[r2SCAN+U] NiTi₂O₅ (Cmcm): compression modulus = 185 GPa